{"formula": "Ca2AuCu3Ge4", "sg": "P-4m2", "xc": "r²SCAN", "density of states within about 0.4 eV of the Fermi energy [states/eV per atom]": 0.362}
{"formula": "Ca2ZrPd9", "sg": "P4/mmm", "case": "neutral native palladium interstitial, 24 atoms/cell", "xc": "GGA-PBEsol", "density of states within about 0.4 eV of the Fermi energy [states/eV per atom]": 0.637}
{"formula": "Nb4W3", "sg": "P1", "case": "neutral niobium vacancy (site 2 of 4), 35 atoms/cell", "xc": "r²SCAN", "density of states within about 0.4 eV of the Fermi energy [states/eV per atom]": 0.802}
{"formula": "Sr2Au3Bi", "sg": "Fmmm", "case": "neutral strontium vacancy (13-fold site), 36 atoms/cell", "xc": "HSE03", "density of states within about 0.4 eV of the Fermi energy [states/eV per atom]": 0.215}
{"formula": "YNb2Pd9", "sg": "P4/mmm", "xc": "optB88-vdW", "density of states within about 0.4 eV of the Fermi energy [states/eV per atom]": 0.928}
{"formula": "Co3Ga2Al", "sg": "P4/mmm", "case": "neutral cobalt-on-aluminum antisite, 24 atoms/cell", "xc": "GGA-PBEsol", "density of states within about 0.4 eV of the Fermi energy [states/eV per atom]": 0.683, "spin polarization near E_F [%]": -15.21, "total spin magnetic moment of the cell [Bohr magnetons]": 3.567, "largest local spin magnetic moment μ_spin [Bohr magnetons]": 1.623}
{"formula": "Mg2Ni3As", "sg": "R-3m", "case": "nickel-site manganese, 1 in every 12 substituted", "xc": "HSE", "density of states within about 0.4 eV of the Fermi energy [states/eV per atom]": 0.318, "spin polarization near E_F [%]": 1.12, "total spin magnetic moment of the cell [Bohr magnetons]": 2.287, "largest local spin magnetic moment μ_spin [Bohr magnetons]": 3.846}
{"formula": "Y2Fe3Al", "sg": "P63/mmc", "case": "neutral aluminum vacancy, 36 atoms/cell", "xc": "GGA-PBEsol", "density of states within about 0.4 eV of the Fermi energy [states/eV per atom]": 1.039, "spin polarization near E_F [%]": -34.42, "total spin magnetic moment of the cell [Bohr magnetons]": 25.02, "largest local spin magnetic moment μ_spin [Bohr magnetons]": 1.770}
{"formula": "WCo2Ni", "sg": "I4/mmm", "xc": "LDA", "density of states within about 0.4 eV of the Fermi energy [states/eV per atom]": 1.123}
{"formula": "Zr5Se4", "sg": "I4/m", "xc": "GGA-PBEsol", "density of states within about 0.4 eV of the Fermi energy [states/eV per atom]": 0.645}
{"formula": "MoSiC2", "sg": "P1", "case": "neutral silicon-on-molybdenum antisite (site 1 of 3), 24 atoms/cell", "xc": "LDA", "density of states within about 0.4 eV of the Fermi energy [states/eV per atom]": 0.346}
{"formula": "LaRhAgGa2", "sg": "Cmme", "case": "silver-site copper, 1 in every 6 substituted", "xc": "r²SCAN", "density of states within about 0.4 eV of the Fermi energy [states/eV per atom]": 0.493}
{"formula": "TaFePt14", "sg": "P4/mmm", "case": "neutral carbon interstitial, 32 atoms/cell", "xc": "LDA", "density of states within about 0.4 eV of the Fermi energy [states/eV per atom]": 0.897, "spin polarization near E_F [%]": -4.10, "total spin magnetic moment of the cell [Bohr magnetons]": 8.269, "largest local spin magnetic moment μ_spin [Bohr magnetons]": 3.195}
{"formula": "Ti2AlC MAX phase", "sg": "P63/mmc", "case": "Sn substituting for Al, 12.5% Sn", "xc": "mBEEF", "density of states within about 0.4 eV of the Fermi energy [states/eV per atom]": 0.365}
{"formula": "Sr3Au2In7", "sg": "C2/m", "case": "indium-site gallium (7-fold site), 1 in every 21 substituted", "xc": "r2SCAN+SOC", "density of states within about 0.4 eV of the Fermi energy [states/eV per atom]": 0.390}
{"formula": "HfRuCoAl", "sg": "F-43m", "case": "aluminum-site zinc, 1 in every 8 substituted", "xc": "r²SCAN", "density of states within about 0.4 eV of the Fermi energy [states/eV per atom]": 0.334}
{"formula": "L10 AuCu", "sg": "P4/mmm", "xc": "r2SCAN+D3(BJ)+SOC", "density of states within about 0.4 eV of the Fermi energy [states/eV per atom]": 0.288}
{"formula": "Sr3Pt4Zn4", "sg": "I-43m", "xc": "MS0", "density of states within about 0.4 eV of the Fermi energy [states/eV per atom]": 0.362}
{"formula": "Y2RhSi3", "sg": "P63/mmc", "case": "yttrium-site tantalum (next to 12 Si), 1 in every 8 substituted", "xc": "optB88-vdW", "density of states within about 0.4 eV of the Fermi energy [states/eV per atom]": 0.321}
{"formula": "ZrPt2Si2", "sg": "P4/nmm", "case": "neutral zirconium-on-platinum antisite (5-fold site), 40 atoms/cell", "xc": "GGA-PBEsol", "density of states within about 0.4 eV of the Fermi energy [states/eV per atom]": 0.471}
{"formula": "4Ha-niobium diselenide", "case": "niobium-site zinc (site 2 of 3), 1 in every 12 substituted", "xc": "HSE06+D3(BJ)", "density of states within about 0.4 eV of the Fermi energy [states/eV per atom]": 0.575}
{"formula": "NbMoS2Se2", "case": "nanosheet", "xc": "HSE", "density of states within about 0.4 eV of the Fermi energy [states/eV per atom]": 0.349}
{"formula": "gamma-TiAl", "sg": "P4/mmm", "case": "Cr substituting for Al, 1 in 16", "xc": "r2SCAN+rVV10", "density of states within about 0.4 eV of the Fermi energy [states/eV per atom]": 0.816}
{"formula": "Sr5Al6", "sg": "P-6m2", "case": "neutral strontium vacancy (16-fold site), 33 atoms/cell", "xc": "r2SCAN-L", "density of states within about 0.4 eV of the Fermi energy [states/eV per atom]": 0.646}